Computed values

According to DFT-PBEsol, a neutral Ge vacancy (site 2 of 4) in Si3Ge5 in Pmm2 (under +0.75% of biaxial strain in the (100) plane ({110} on the underlying cubic axes), 32-atom cell, Ge-rich) (remark: doubtful) has a formation energy of 2.7 eV.
According to MACE-MPA-0 (machine-learned potential), a V$_{Si}$ (q = 0) center (10-fold site) in Ni1 Pd1 Si4 in #166 (24-atom supercell, elemental reference states) (remark: doubtful: it relaxed to a cell whose proportions differ from the given one's by over 8%) has a formation energy of 0.5 eV.
At the PET-OMat-S (machine-learned potential) level, a neutral Ni interstitial in Ni in Fm-3m (27-atom cell, from the pure elements) shows a formation energy of 5.7 eV.
According to TPSS, a V$_{Y}$ (q = 0) center (site 2 of 2) in ordered YTa$_{0.5}$Nb$_{0.5}$O$_{4}$ in #5 (24-atom supercell, elemental reference states) (remark: doubtful: it includes the strain energy of another functional's geometry) has a formation energy of 14.9 eV.
According to DFT-PBEsol, a V$_{In}$ (q = 0) center (site 4 of 4) in ordered InAs$_{0.25}$Sb$_{0.75}$ in #160 (32-atom supercell, elemental reference states) has a formation energy of 2.3 eV.
At the MACE-MPA-0 (machine-learned potential) level, a Hg$_{S}$ (q = 0) center (next to 4 Zn) in Hg1 S3 Zn2 in #186 (36-atom supercell, elemental reference states) shows a formation energy of 3.1 eV.
According to PBEsol+D3(BJ), a Li$_{i}$ (q = 0) center in chalcopyrite zinc silicon arsenide in #122 (32-atom supercell, elemental reference states) (remark: doubtful: it includes the strain energy of another functional's geometry) has a formation energy of 0.3 eV.
According to SevenNet-l3i5 (machine-learned potential), a Si$_{Al}$ (q = 0) center (6-fold site) in sillimanite (Al$_{2}$SiO$_{5}$) in #62 (32-atom supercell, elemental reference states) has a formation energy of 3.4 eV.
According to DFT (r2SCAN), a V$_{Co}$ (q = 0) center (site 1 of 2) in Co6 Mo1 Ti1 in #187 (24-atom supercell, elemental reference states) has a formation energy of 1.9 eV.
According to DFT (LDA), a neutral S vacancy (site 2 of 3) in Mo2S3Se in Pmm2 (24-atom cell, from the pure elements) (remark: doubtful: it includes the strain energy of another functional's geometry) has a formation energy of 3.7 eV.
According to DFT (LDA), a Hf$_{Ti}$ (q = 0) center (next to 3 N and 3 O) in ordered Hf$_{1.5}$Ti$_{1.5}$N$_{2}$O$_{3}$ in #38 (48-atom supercell, elemental reference states) has a formation energy of -1.0 eV.
At the DFT-PBE level, a Bi$_{Pd}$ (q = 0) center in Bi1 Hf1 Pd1 in #107 (27-atom supercell, elemental reference states) shows a formation energy of 2.1 eV.